DFT results

- LaGe (lanthanum monogermanide) (#62), Ga atom occupying a Ge lattice site, dopant: Ga, 25%: r2SCAN mean density of states in a window of roughly ±0.4 eV centred on E$_{F}$ 0.775 states/eV per atom
- Ag1 Bi1 Sn2(001) slab (#11), 11.1 Å thick layer: TASK mean density of states in a window of roughly ±0.2 eV centred on E$_{F}$ 0.348 states/eV per atom
- SbNS (P21/c): rev-vdW-DF2 calculated electronic band gap 1.1 eV
- Ba1 Ge1 Pd2 (#194): r2SCAN lattice constant a 4.396 Å, c-axis lattice parameter 11.26 Å, crystallographic density D$_{x}$ 7.450 g/cm³, mean NN distance 2.768 Å, min. internuclear distance 2.586 Å